First-principles data

Within r2SCAN+rVV10, Sr8Sb4OF2 [I4/mmm, #139] is found to have a bulk modulus of 47 GPa.

Measurements on Ba2Ca2Cu3HgO8 (Hg-1223, P4/mmm) find a bulk modulus of 92.6 GPa (optimally doped). Within DFT-r2SCAN, Hg-1223 (Ba2Ca2Cu3HgO8) is found to have a bulk modulus of 97 GPa.

Within DFT-r2SCAN, Sc6SiP2Se3 [C2/m, #12] is found to have a bulk modulus of 90 GPa.

Sr2CaS3 [P-3m1] was studied in r2SCAN+rVV10, where its bulk modulus equals 57 GPa.